Calculated properties

## orthorhombic Th$_3$Al$_3$Si in Imm2, no. 44
r2SCAN results
energy of formation: -0.52 eV per atom

## tetragonal ScNi$_4$Be$_8$ in I4/mmm, no. 139
r2SCAN results
energy of formation: -0.26 eV per atom

## Ca2AgSbTe4 in Cmmm
rev-vdW-DF2 results
energy of formation: -0.86 eV per atom

## monoclinic Ba(SCN)$_2$ (barium thiocyanate) in C2/m, no. 12
r2SCAN results
energy of formation: -0.56 eV per atom

## monoclinic CaGeSe$_2$ in P2$_1$/m, no. 11
r2SCAN results
energy of formation: -1.23 eV per atom

## hexagonal Sc$_2$Ru$_3$Si in P6$_3$/mmc, no. 194
r2SCAN results
energy of formation: -0.62 eV per atom

## orthorhombic NaLi$_2$PH$_2$ in Pmc2$_1$, no. 26
r2SCAN results
energy of formation: -0.44 eV per atom

## triclinic Nd$_2$Ti$_2$O$_7$ (neodymium dititanate) in P$\bar{1}$, no. 2, no spin
r2SCAN results
energy of formation: -3.58 eV per atom